Within r2SCAN+U, Ca1 Ni1 O8 Pd3 (space group R-3m, no. 166) is found to have a volumetric mass density of 5.20 g/cm³ and an energy above the convex hull of competing phases of 1 meV/atom.
Lu31ScO32(O2)16 (space group Cm) was studied in r2SCAN meta-GGA, where its V/N equals 12.1 A^3/atom.
Ir1 O5 V1 (space group Pnma, no. 62) was studied in r2SCAN+U, where its largest atom-resolved magnetic moment equals 0.37 μ_B, its saturation magnetisation μ_0M_s equals 0.00 T, its Fermi-level spin polarization magnitude equals 0.00 % and its min(E_non-FM) − EFM equals -13 meV per magnetic atom.
Within r2SCAN+rVV10, the (110) facet of Bi1 K3 Te3 (space group P213, no. 198) is found to have a specific surface energy of 0.31 J/m^2.
Within HSE06+D3, magnesium orthotellurate (space group R-3, no. 148) is found to have a V/N of 10.7 A^3/atom.
Ca2 Cd1 O4 Sr1 (space group Cmmm, no. 65) was studied in HSE06 hybrid DFT, where its calculated minimum vertical gap between the valence and conduction bands equals 4.65 eV and its calculated Eg (with SOC) equals 4.09 eV.
Interstitial Cu in ZrSnO3 (space group R-3) was studied in r2SCAN+rVV10, against HSE06's band edges, where its depth of the donor charge transition level from the CBM equals 1.02 eV, its acceptor ionization energy equals 1.93 eV and its ionisation energy of the defect's deepest level with respect to the closer band edge equals 1.02 eV.
Ti4ON3 (space group Pm-3m) was studied in r2SCAN meta-GGA, where its V/N equals 9.5 A^3/atom.